{"formula": "hexagonal Ti3Se4(10-10) covered by hexagonal Lu(10-11)", "xc": "r²SCAN+rVV10", "work of separation [J/m²]": 2.17, "shortest distance across [Å]": 2.69, "contact potential [eV]": -1.17}
{"formula": "PtS2/MoS2 van der Waals heterostructure", "xc": "r²SCAN+rVV10 with HSE06 band edges", "remark": "this method failed a lab check: barrier for holes", "hole barrier from the lower sheet into the upper [eV]": 0.646}
{"formula": "R-3m NiBr2(0001) on R-3c Al2O3(0001)", "xc": "r²SCAN+rVV10", "work of separation [J/m²]": 0.359, "shortest distance across [Å]": 2.83, "interface dipole [eV]": -0.556}
{"formula": "CaI2/MoS2 van der Waals heterostructure", "xc": "HSE06 with r²SCAN's spin-orbit shift", "calculated lower sheet's gap [eV]": 2.07, "calculated upper sheet's gap [eV]": 4.65}